Formula & Symmetry & Case & Functional & Remark & Result \\
\hline
Ir$_8$W(001) surface & I4/mmm, No. 139 & 7.7 Å thick & HISS & - & density of states within about 0.2 eV of the Fermi level 0.892 states/eV per atom \\
Ta2CrS5Se & Cm & - & PBEsol & - & density of states within about 0.2 eV of the Fermi level 0.416 states/eV per atom; spin polarisation near the Fermi level -95.26 %; largest spin moment on one atom 2.182 μB \\
Mg4TeS3 & Cm & - & LAK & doubtful & hole mass (harmonic mean over directions) 0.641 m_e \\
PdPtTe$_3$S & - & Pt-site Au (AuPt) in a sheet, 1 out of 4 & rVV10 & - & density of states within about 0.4 eV of the Fermi level 0.526 states/eV per atom \\
WTaHf$_2$Si$_2$ & Pmn2$_1$, No. 31 & - & TM & doubtful: it includes the strain energy of another functional's geometry & formation energy -0.8 eV/atom \\
LaNaRb$_2$F$_6$(100) surface & I4/m, No. 87 & 9.5 Å thick & HISS & - & calculated smallest direct gap 7.406 eV \\
Ti2WMoTe8 & P-6m2 & neutral Te vacancy (site 1 of 4), supercell size: 48 atoms & r2SCAN & - & density of states within about 0.4 eV of the Fermi level 0.281 states/eV per atom \\
GaRhMg$_2$ & P6$_3$/mmc, No. 194 & Ga-site Al (AlGa), 1 out of 8 & r²SCAN+SOC & doubtful: it includes the strain energy of another functional's geometry & substitution energy -0.1 eV \\
Zn$_3$AuMg$_4$(10$\bar{1}$0) surface & R$\bar{3}$m, No. 166 & 4.0 Å thick & LDA & - & work function 3.8 eV \\
Pd$_3$PtMg$_2$(100) surface & Cmmm, No. 65 & 4.0 Å thick & PBEsol & doubtful & density of states within about 0.2 eV of the Fermi level 0.694 states/eV per atom \\
AlN & - & Al-site Ag (AgAl), 1 out of 36 & HSE06 & doubtful: it includes the strain energy of another functional's geometry & substitution energy 8.8 eV \\
Tl$_2$NaKO$_2$(010) surface & Cm, No. 8 & 3.5 Å thick & WC & - & electron affinity 0.9 eV \\
MoV$_5$Si$_2$ & P$\bar{4}$m2, No. 115 & vanadium-site Fe (Fe$_{\mathrm{V}}$) (site 1 of 2), 1 out of 20 & r2SCAN & - & density of states within about 0.4 eV of the Fermi level 0.876 states/eV per atom \\
Al$_4$CuNi & P$\bar{3}$m1, No. 164 & - & r2SCAN & - & lattice constant a 2.801 Å; lattice constant c 12.23 Å \\
Zn2PBr & I-42d & - & PBEsol+D3(BJ) & - & electron effective mass 0.15 m_e \\
Sc3MoO6 & R-3 & Hf substituting for Sc, 1 in 12 & DD-RSH-CAM & - & calculated widest gap near the Fermi level 2.174 eV; calculated gap between filled and empty levels 2.174 eV; net spin moment of the cell 11 μB; largest spin moment on one atom 1.977 μB \\
Zn$_2$Ru$_2$YC & P4/mmm, No. 123 & - & r2SCAN & - & density of states within about 0.4 eV of the Fermi level 0.446 states/eV per atom \\
Rh$_5$Sr$_8$ & Pm$\bar{3}$m, No. 221 & - & r2SCAN & - & density of states within about 0.4 eV of the Fermi level 0.626 states/eV per atom \\
MgIrLiZn & F222 & - & PBEsol & - & volume 14 Å³/atom \\
Ru$_5$Nb$_3$Ti$_2$ & C2/m, No. 12 & - & SevenNet-l3i5 (machine-learned potential) & - & volume 16 Å³/atom \\
Pt2CoAl3 & P4/mmm & - & BLYP & - & density of states within about 0.4 eV of the Fermi level 0.454 states/eV per atom \\
Al$_2$Cu$_4$AgNi(11$\bar{2}$0) surface & R3m, No. 160 & 4.1 Å thick & r2SCAN & - & surface energy 1.4 J/m2 \\
Ni4Au3 & I4/mmm & (100) surface, 5.5 Å film & PET-OMat-S (machine-learned potential) & - & surface energy 1.2 J/m2 \\
Y$_5$SiTe$_5$ & C2/m, No. 12 & - & BEEF-vdW & doubtful: it includes the strain energy of another functional's geometry & formation energy -1.3 eV/atom \\